Calculated properties

## B12GeC2 (#8), +2.4% uniaxial strain parallel to [001]
PET-MAD-S 1.6 (machine-learned potential) results
V/N: 8.2 Å^3/atom

## TiMg2SiO6 (#146), -2.4% uniaxial strain parallel to [0001]
MACE-MPA-0 (machine-learned potential) results
V/N: 9.6 Å^3/atom

## Sn4CuAu3 (#164), +0.8% uniaxial strain parallel to [1-100]
PBEsol results
V/N: 21.5 Å^3/atom

## gamma-HFeO2 (#63)
LAK results
remark: not the ground state
magnetic moment per atom: 1.25 Bohr magnetons per atom

## NbHf2Sc (#25)
MACE-MPA-0 (machine-learned potential) results
lowest zone-centre optic mode frequency (negative when imaginary): 37.34 cm^-1

## Pb3V (#223)
PBE results
electronic DOS in a window of about ±0.2 eV centered on the Fermi energy: 0.820 states/eV per atom
spin polarization near the Fermi level: 21.56 %
maximum site-projected spin moment: 2.636 Bohr magnetons

## ordered AlTe0.25Se0.375S0.375 (#156)
r2SCAN+rVV10 results
average electron effective mass: 0.65 m₀

## rutile VO2 (#136)
PBE+U results
electronic DOS in a window of about ±0.2 eV centered on the Fermi energy: 0.597 states/eV per atom
spin polarization near the Fermi level: 100 %
maximum site-projected spin moment: 1.175 Bohr magnetons